{"compound": "LiH2N", "space_group": "C2/c", "system": "ultrathin sheet, N = 3 layers", "method": "optB88-vdW", "electron affinity χ [eV]": 1.76}
{"compound": "(010)-oriented Sc5Bi surface", "space_group": "Cmmm", "system": "7.0 Å thin film", "method": "hybrid DFT (HSE06)", "mean density of states in a window of roughly ±0.2 eV centred on EF [states/eV per atom]": 1.578}
{"compound": "Ag2HgSnSe2Te2", "space_group": "Fmm2", "system": "Bi-for-Hg substitution (Bi_Hg), sublattice concentration 1/4", "method": "PET-MAD-S 1.6 (machine-learned potential)", "substitutional energy [eV]": 0.30}
{"compound": "(100)-oriented Pb3Sn2SeTe4 surface", "space_group": "I4/mmm", "system": "8.9 Å thin film", "method": "hybrid DFT (HSE06)", "nearest-neighbor distance averaged over all atoms [Å]": 2.977, "film thickness t from the outermost nuclear positions [Å]": 7.594, "separation of the closest pair of atoms [Å]": 2.868}